The reaction SiMe3(NMe2) → SiMe3* + NMe2* (SiMe3(NMe2) = (dimethylamino)trimethylsilane) on amorphous Ta2O5 with 4.7×10¹⁴ OH/cm² (1.27 nm² supercell) was studied in r2SCAN+rVV10 (remark: one patch of a glass that a learned potential made; the slab has a lower form), where its Si-O distance at the transition state (a bond that the reaction forms) equals 1.91 Å, its N-Ta distance at the transition state (a bond that the reaction forms) equals 2.18 Å, its Si-N distance at the transition state (a bond that the reaction breaks) equals 2.04 Å and its lower bound on the transition state's imaginary frequency equals 66 cm-1.

Within r2SCAN+rVV10//rev-vdW-DF2, the SiCl4 adsorbate on a tetragonal MoSi2(112) slab with Si termination and a pre-existing N adlayer of 7.3 atoms nm⁻² (surface cell area 1.24 nm²) (remark: the same calculation in rev-vdW-DF2 missed its lab check on clean surfaces; the surface itself rearranges; the layer has a lower arrangement that the search missed; may include a further rebuilding of the surface) is found to have an adsorption energy (negative if bound) of -0.56 eV and a change in adsorption energy from the clean surface (positive if weaker) of -0.14 eV.

Within HSE, the Ag_Ge defect in Ge (germanium) (net magnetization 2 μB (q = -1), 1 μB (q = -2)) (remark: the spin is unsure; from an extrapolated curve; such barriers missed their lab check, and real ones can be far lower) is found to have a classical capture barrier from the configuration-coordinate curves (electron capture at charge -1) of 0.11 eV.

Ta/1H-WSe2 monolayer with one upper-face Se monovacancy (one Ta atom, no substrate) (as adsorbed, incident from above, supercell with 80 atoms in the sheet) was studied in r2SCAN+rVV10, where its highest filled level relative to the vacuum (on the atom's side) equals -4.07 eV and its lowest empty level relative to the vacuum (on the atom's side) equals -3.54 eV.

Within ωB97M-V//r2SCAN+rVV10, CF/Si(100)-(2×1)-H (one H bonded to each dimer atom) (coverage 0.85 per nm², reacted: its C on 2 Si, inserted into a surface bond, and in the surface 1 Si-Si bond opened) (remark: not checked against measurements) is found to have a reactive adsorption energy from the gas (negative if exothermic) of -3.19 eV.

the (21-30)-oriented 180° domain wall in Ga0.750Sc0.250N with the wurtzite structure (kinked IDB*, kink spacing 2½ cells, migrating by kink motion, single random configuration of 216 sites) was studied in r2SCAN+rVV10, where its lattice constant a (of a single domain) equals 3.262 Å and its lattice constant c (of a single domain) equals 5.216 Å.

an isolated slab of 6 cation layers cut parallel to the (100) plane of β-Ga2O3 (space group C2/m) (indexed on a 12.2 × 3.0 × 5.8 Å cell, 2×1 cell, with 1 × (O replaced by 2 Cl) on each face per 35 Å² cell) was studied in one-shot HSE06 on r2SCAN+rVV10 orbitals and geometries (remark: this method missed its lab check; the k-mesh can miss a band edge), where its ionisation energy (from the bulk band edge, mean of both faces) equals 10.04 eV.

Within B2GP-PLYP-D3(BJ)//ωB97X-D3(BJ), the gas-phase dissociation ZrCp(NMe2) → Zr(NMe2) + Cp (remark: not checked against measurements; a ground state's spin is unsure) is found to have a bond dissociation energy at 0 K of 4.57 eV.